Computed values

crystal  space group  theory  real part of the dielectric function at 633 nm  ε_2 at 633 nm
Ag4TeSe  C2/c, #15  r²SCAN  12  9.4